DFT results

| Crystal | Space group | Case | Theory | Remark | Result |
|---|---|---|---|---|---|
| MoSi₂ | I4/mmm, tetragonal | C11b, uniaxial tension along [001] superimposed on a constant 4 GPa hydrostatic pressure, remaining stresses relaxed, stress and strain zeroed at the hydrostatic state | r²SCAN | past the first instability in r2SCAN | lateral strain in the [100] direction at 12.5% elongation -2.1 %; lateral strain in the [100] direction at 15% elongation -2.5 %; lateral strain in the [100] direction at 17.5% elongation -2.8 %; lateral strain in the [100] direction at 20% elongation -3.1 %; lateral strain in the [100] direction at 22.5% elongation -3.4 % |
| gaseous AlMe(O2CH) | - | name: (formato)(methyl)aluminium | B2GP-PLYP-D3(BJ)//ωB97X-D3(BJ) | not checked against measurements | IE_v 7.34 eV; IP_ad 6.28 eV; EA_vert 0.48 eV; adiabatic electron affinity (AEA) for forming the rearranged anion 1.09 eV; E(neutral) − E(anion) at the rearranged anion geometry 2.03 eV |
| the gas-phase reaction In(nBu)Cl2 → InHCl2 + C4H8 | - | C4H8: 1-butene | transition-state theory on ωB97M-V//PBE0-D3(BJ) | not checked against measurements | log10 k_uni (s⁻¹) in the high-pressure limit at 200 °C -8.1; log10 k_uni (s⁻¹) in the high-pressure limit at 300 °C -4.4; log10 k_uni (s⁻¹) in the high-pressure limit at 400 °C -1.8 |
| V_O in amorphous In-Ga-Zn-O (In:Ga:Zn = 1:3:2 at. ratio) | - | 168-atom supercell, sample 3, EF at the CBM, referenced to ½O₂ | HSE06 (relaxed in HSE06) | a learned potential made the glass; not checked against measurements | site-minimum formation energy, charge +2 2.96 eV; site-minimum formation energy, charge 0 2.35 eV |
| clean germanium (100) surface with buckled dimers in a p(2×2) arrangement | - | etch step Br2(g) → 2 Br (each on 1 Ge) (Br2 breaking its Br-Br bond), 1.28 nm² supercell | r2SCAN+rVV10 | not checked against measurements | ΔE_rxn from isolated reactants to product -3.85 eV |
| wurtzite GaN with B on 8.33% of the cation sites | - | (0001) film at -3% biaxial strain, one quasi-random Ga44B4N48 cell, single domain | r2SCAN+rVV10 | not checked against measurements; functionals disagree widely | piezoelectric coefficient e33 0.06 C/m2 |
| Ru-doped Σ9 (221)[11̄0] symmetric tilt grain boundary in fcc Cu | - | boundary loaded with 1.3 solute atoms per nm² | RPBE | the same calculation in r2SCAN missed its lab check; the solute's site lies off the boundary plane | segregation energy at the most stable site, relative to the most stable site in bulk Cu (negative = bound) 0.03 eV |
| surface-bound NH₃ on (001)-oriented, Mo/N-terminated beta-phase Mo₂N | - | - | rev-vdW-DF2 | the program warned about an electronic state | ΔZPE of adsorption 0.11 eV; adsorbate net charge from Bader charge analysis 0.07 e; ΔWF on adsorption, 1.08 nm² per adsorbate -0.64 eV; highest harmonic wavenumber of the adsorbate 3435 1/cm |
| dissociative electron attachment to gas-phase ZnCl₂(OH₂) giving ZnCl(OH₂)⁻ (a weakly bound complex of fragments) + Cl | - | - | r2SCAN-D4//ωB97X-D3(BJ) | not checked against measurements | thermodynamic energy threshold E_thr at 0 K 2.43 eV |
| Rh(111) with Ir on 1/4 of the lattice sites of the first layer | - | - | GGA-PBEsol | the added element's arrangement is assumed | WF 5.4 eV |
| Cl substituting for Rh at the Σ5 (310)[001] symmetric tilt grain boundary in RhAl with the CsCl structure | - | solute at its minimum-energy site, area per solute 0.84 nm² | r²SCAN | - | closest Cl-Rh separation at the solute atom 2.32 angstrom; closest Cl-Al separation at the solute atom 2.34 angstrom; Bader charge on the Cl solute atom -0.88 e; chlorine solute atomic volume from Voronoi analysis 16.3 Å3 |
| InGaZnO₄ | P2/m, monoclinic | complex of a lithium dopant on a zinc site and a nitrogen dopant on an oxygen site (LiZn–NO), Ga and Zn ordered in rows, charge +3, spin 1/2, on the O site with 2 Ga and 2 Zn at a mean 1.99 Å, about C1 symmetry, nucleus: Li with 2 O at 1.74 to 1.80 Å, 1 N at 1.86 Å and 1 Ga at 2.59 Å, part of the defect, 1.86 Å from the atom with the most spin | HSE | - | p-orbital spin population in the atom's PAW sphere 0.005 electrons |
| Al₂O₃ (amorphous, 7.2 surface OH per nm²) | - | N atom (in C6H19AlN3; bonded to 2 C and Al; accepting an H bond from O) of reacted Al(NMe2)3 (turned into C6H19AlN3 (with H from the slab, on Al and O)), surface coverage 0.90 nm⁻² | HSE06 ΔSCF on r2SCAN+rVV10 geometries | not checked against measurements; one small patch, and a learned potential made the glass; the surface is metastable, as it has a lower form; other products may be lower | Eb(N 1s) − Eb(1s of N bonded to 2 C and Al in gaseous Al(NMe2)3) -0.03 eV |
| isolated neutral Ne–Al diatomic system | - | classical trajectories on the repulsive branch of the lowest potential curve found, at the stated c.m. energy | scalar-relativistic PBE0 | not checked against measurements | transport cross section at 100 eV 2.22 Å²; transport cross section at 300 eV 1.23 Å²; transport cross section at 1000 eV 0.491 Å²; transport cross section at 3000 eV 0.196 Å² |
| hydroxylated monoclinic HfO2(001), with 7.6 bridging OH per nm², after adsorbing 3.8 HF per nm² | - | 1.05 nm² cell | r2SCAN+rVV10 | - | E_vac(modified) − E_vac(unmodified), each relative to the potential deep in the slab 0.19 eV |
| V_N in an a-HfO₂ stack with TaN(001) electrodes on both sides and 4.8 excess O/nm² | - | N = 8.0×10¹³ cm⁻², inside the electrode at 4.4 Å from interface 1, first shell of 6 Ta | r²SCAN | one site in one model | closest Ta-Ta approach across the vacancy 2.85 angstrom |
| amorphous indium gallium zinc oxide (In:Ga:Zn = 3:2:1 in atomic ratio) with interstitial oxygen | - | at a site where it rests at charge 0 as a peroxide ion, with O bonded to Ga at 1.93 Å, In at 2.28 Å, and O bonded to In at 2.25 Å | HISS | a learned potential made the glass; not checked against measurements, and a related check on crystals missed; a single hole may be bound too weakly; one site in one model; a lower form of another sort isn't counted | Ec − ε(−/2−) 2.19 eV; ε(−/2−) − Ev 1.24 eV |
| reaction Co(EtCp)* + O* → Co* + cyclo[C(CH2CH3)(O)CHCHCHCH]* on Co(0001) | - | - | rev-vdW-DF2 | a lower path, on which other bonds change too, may exist | Co-C bond length in the transition state (breaking bond) 4.86 angstrom; length of the forming C-O bond in the transition state 1.91 angstrom; absolute value of the transition-state imaginary frequency, frozen slab 378 1/cm; transition-state net Bader charge of the adsorbate -1.17 e; ZPE(TS) − ZPE(reactant state) -0.09 eV |
| single Cu adatom on 1 ML pseudomorphic W/Ta(110) | - | - | r2SCAN+rVV10 | this method missed its lab check on metal adatoms; the added element's arrangement is assumed | atomic adsorption energy with respect to the isolated atom (negative means binding) -3.862 eV |
| interstitial O in amorphous In-Ga oxide (In:Ga = 1:2) | - | mean over sites, Fermi level at the conduction band minimum, against ½O2 | DD-PBE0 | a learned potential made the glass; not checked against measurements, and a related check on crystals missed | energy of formation for charge state 0 1.03 eV; energy of formation for charge state -2 -2.27 eV |
| β-Si₃N₄(0001) surface terminated with 6.0 NH₂ and 6.0 NH per nm² | - | band of the symmetric N-H stretch of weakly hydrogen-bonded NH2 bonded to Si (5 modes per cell) at the reacting site before the step N-H* + Hf(NEtMe)4 → N-Hf(NEtMe)3* + HNEtMe, 1.5 nm² supercell | r2SCAN+rVV10 | such values missed their lab check in r2SCAN+rVV10; rough for a hydrogen-bonded group | anharmonic wavenumber estimated from a Morse potential 3339 1/cm |
| clean W(110) surface | - | tetrakis(dimethylamido)hafnium adsorbed on a full inhibitor layer of p-toluidine (bound by toluidine → C7H8N* + ½ H2; 2.0 per nm²), 1.48 nm² surface unit cell | transition-state theory on optB88-vdW//r2SCAN+rVV10 | not checked against measurements; with estimated vibrations | Arrhenius parameter Ea of molecular desorption at 250 °C 1.01 eV; base-10 logarithm of the rate constant for desorption of the intact molecule in s⁻¹ at 150 °C 7.1; base-10 logarithm of the rate constant for desorption of the intact molecule in s⁻¹ at 250 °C 9.4; base-10 logarithm of the rate constant for desorption of the intact molecule in s⁻¹ at 350 °C 10.9 |
| Hf(NEt2)4 adsorbed on amorphous SiO2 with 4.1 F per nm² | - | coverage 0.69 per nm², intact | r2SCAN+rVV10 | one small patch, and a learned potential made the glass; the surface is metastable, as it has a lower form | shortest bond length between an Hf atom of the adsorbate and an O atom of the surface 2.31 angstrom; shortest bond length between an N atom of the adsorbate and an Si atom of the surface 1.90 angstrom; largest Hf-N bond length change upon adsorption 0.273 angstrom; largest C-N bond length change upon adsorption 0.060 angstrom; largest C-H bond length change upon adsorption -0.015 angstrom |
| one Mn atom on free-standing graphene with a 21.8° tilt boundary of pentagons and heptagons | - | at the transition state for passing through | r2SCAN+rVV10 | - | d⊥ from the sheet mid-plane 0.15 angstrom; atoms-in-molecules (AIM) charge on Mn 1.19 e; shortest Mn-C distance 1.74 angstrom; sheet distortion energy (E_dist) 6.64 eV |